Q: What does DFT-r2SCAN give for Y<sub>3</sub>ONTe<sub>2</sub> in Pnma?
A: The EFG V<sub>zz</sub> (O) is -0.64 ×10²¹ V/m², the quadrupole asymmetry parameter for oxygen is 0.98, the modulus of the oxygen nuclear quadrupole coupling e²Qq/h is 0.393 MHz, the highest NQR transition frequency for O is 0.104 MHz, the EFG V<sub>zz</sub> (N) is -1.44 ×10²¹ V/m² and the quadrupole asymmetry parameter for nitrogen is 0.22.

Q: What does DFT-r2SCAN give for ScZrCd6 in P-6m2?
A: The EFG V<sub>zz</sub> (Sc) is 0.80 ×10²¹ V/m², the quadrupole asymmetry parameter for scandium is 0.07, the modulus of the scandium nuclear quadrupole coupling e²Qq/h is 4.27 MHz, the highest NQR transition frequency for Sc is 0.915 MHz, the EFG V<sub>zz</sub> (Zr) is 4.84 ×10²¹ V/m² and the quadrupole asymmetry parameter for zirconium is 0.03.

Task: estimate the DFT-r2SCAN result for neodymium orthoantimonate in P2<sub>1</sub>/c.
Answer: EFG V<sub>zz</sub> (Sb) 7.04 ×10²¹ V/m², quadrupole asymmetry parameter for antimony 0.21, modulus of the antimony nuclear quadrupole coupling e²Qq/h 92.4 MHz and highest NQR transition frequency for Sb 27.5 MHz

Task: estimate the DFT-r2SCAN result for CuTiTe<sub>2</sub> in P2<sub>1</sub>/m.
Answer: EFG V<sub>zz</sub> (Cu) 1.56 ×10²¹ V/m², quadrupole asymmetry parameter for copper 0.39, modulus of the copper nuclear quadrupole coupling e²Qq/h 8.29 MHz, highest NQR transition frequency for Cu 4.25 MHz, EFG V<sub>zz</sub> (Ti) -3.03 ×10²¹ V/m² and quadrupole asymmetry parameter for titanium 0.35

Task: estimate the DFT-r2SCAN result for Sc2ZrGaC in P4/mmm.
Answer: EFG V<sub>zz</sub> (Sc) -11.2 ×10²¹ V/m², quadrupole asymmetry parameter for scandium 0.17, modulus of the scandium nuclear quadrupole coupling e²Qq/h 59.3 MHz, highest NQR transition frequency for Sc 12.7 MHz, EFG V<sub>zz</sub> (Zr) -27.1 ×10²¹ V/m² and quadrupole asymmetry parameter for zirconium 0.00

Task: estimate the DFT-r2SCAN result for TiPtCu<sub>2</sub>Zn in P2<sub>1</sub>/m.
Answer: EFG V<sub>zz</sub> (Ti) 2.48 ×10²¹ V/m², quadrupole asymmetry parameter for titanium 0.55, modulus of the titanium nuclear quadrupole coupling e²Qq/h 14.8 MHz, highest NQR transition frequency for Ti 3.08 MHz, EFG V<sub>zz</sub> (Zn) -1.90 ×10²¹ V/m² and quadrupole asymmetry parameter for zinc 0.25

Q: What does DFT-r2SCAN give for Na<sub>2</sub>RuTeO<sub>6</sub> in R3?
A: The EFG V<sub>zz</sub> (Ru) is -18.2 ×10²¹ V/m², the quadrupole asymmetry parameter for ruthenium is 0.00, the modulus of the ruthenium nuclear quadrupole coupling e²Qq/h is 202 MHz, the highest NQR transition frequency for Ru is 60.7 MHz, the EFG V<sub>zz</sub> (Te) is 4.71 ×10²¹ V/m² and the quadrupole asymmetry parameter for tellurium is 0.00.

Q: What does r2SCAN+rVV10 give for Ca<sub>2</sub>PbSnCl<sub>8</sub> in P2/m?
A: The EFG V<sub>zz</sub> (Ca) is 1.04 ×10²¹ V/m², the quadrupole asymmetry parameter for calcium is 0.64, the modulus of the calcium nuclear quadrupole coupling e²Qq/h is 1.03 MHz, the highest NQR transition frequency for Ca is 0.210 MHz, the EFG V<sub>zz</sub> (Pb) is -3.84 ×10²¹ V/m² and the quadrupole asymmetry parameter for lead is 0.90.

Q: What does r2SCAN+rVV10 give for CaMg<sub>5</sub>Bi<sub>4</sub> in P-3m1?
A: The EFG V<sub>zz</sub> (Ca) is -0.061 ×10²¹ V/m², the quadrupole asymmetry parameter for calcium is 0.00, the modulus of the calcium nuclear quadrupole coupling e²Qq/h is 0.060 MHz and the highest NQR transition frequency for Ca is 0.013 MHz.

Q: What does DFT-r2SCAN give for PdGa<sub>6</sub>Ge<sub>2</sub> in P-62m?
A: The EFG V<sub>zz</sub> (Pd) is 3.65 ×10²¹ V/m², the quadrupole asymmetry parameter for palladium is 0.00, the modulus of the palladium nuclear quadrupole coupling e²Qq/h is 58.3 MHz, the highest NQR transition frequency for Pd is 17.5 MHz, the EFG V<sub>zz</sub> (Ge) is 3.79 ×10²¹ V/m² and the quadrupole asymmetry parameter for germanium is 0.00.

Task: estimate the DFT-r2SCAN result for La<sub>2</sub>Zn<sub>2</sub>Al in C2/m.
Answer: EFG V<sub>zz</sub> (Al) 0.63 ×10²¹ V/m², quadrupole asymmetry parameter for aluminum 0.84, modulus of the aluminum nuclear quadrupole coupling e²Qq/h 2.25 MHz and highest NQR transition frequency for Al 0.609 MHz

Q: What does r2SCAN+rVV10 give for LiRaLaS<sub>3</sub> in Pnma?
A: The EFG V<sub>zz</sub> (La) is 5.85 ×10²¹ V/m², the quadrupole asymmetry parameter for lanthanum is 0.22, the modulus of the lanthanum nuclear quadrupole coupling e²Qq/h is 29.1 MHz and the highest NQR transition frequency for La is 6.21 MHz.

Task: estimate the DFT-r2SCAN result for SrCaGa<sub>2</sub>N<sub>2</sub> in P4mm.
Answer: EFG V<sub>zz</sub> (Sr) 6.48 ×10²¹ V/m², quadrupole asymmetry parameter for strontium 0.00, modulus of the strontium nuclear quadrupole coupling e²Qq/h 47.8 MHz, highest NQR transition frequency for Sr 7.97 MHz, EFG V<sub>zz</sub> (Ca) 2.43 ×10²¹ V/m² and quadrupole asymmetry parameter for calcium 0.00

Task: estimate the DFT-r2SCAN result for Mg<sub>2</sub>RuIn in Immm.
Answer: EFG V<sub>zz</sub> (Mg) 1.03 ×10²¹ V/m², quadrupole asymmetry parameter for magnesium 0.43, modulus of the magnesium nuclear quadrupole coupling e²Qq/h 4.96 MHz, highest NQR transition frequency for Mg 1.44 MHz, EFG V<sub>zz</sub> (Ru) -3.41 ×10²¹ V/m² and quadrupole asymmetry parameter for ruthenium 0.55

Q: What does DFT-r2SCAN give for AlB2-type erbium disilicide?
A: The EFG V<sub>zz</sub> (Si) is -1.78 ×10²¹ V/m² and the quadrupole asymmetry parameter for silicon is 0.00.

Q: What does DFT-r2SCAN give for PtSiAs in Pbca?
A: The EFG V<sub>zz</sub> (Si) is 5.45 ×10²¹ V/m², the quadrupole asymmetry parameter for silicon is 0.93, the EFG V<sub>zz</sub> (As) is -7.54 ×10²¹ V/m², the quadrupole asymmetry parameter for arsenic is 0.86, the modulus of the arsenic nuclear quadrupole coupling e²Qq/h is 56.7 MHz and the highest NQR transition frequency for As is 31.6 MHz.